1. a-SiO$_{2}$ slab with 4.1 surface OH per nm², reaction O-H* + Ru(dmbd)(CO)3 → O-Ru(CO)3(dmbd·H)* (Ru(dmbd)(CO)3 = tricarbonyl(2,3-dimethylbutadiene)ruthenium) at a full inhibitor layer of butylphosphonic acid (bound by BuPO3H2 + OH* → PC4H10O3* + H2O; 3.4 per nm²), less one molecule per cell,, 1.45 nm² cell: ωB97M-V//r²SCAN+rVV10 (remark: not checked against measurements; an unconfirmed saddle; one patch of a glass that a learned potential made; the slab has a lower form) ΔE‡ relative to the separated reactants 1.00 eV, activation barrier relative to the adsorbed state 1.93 eV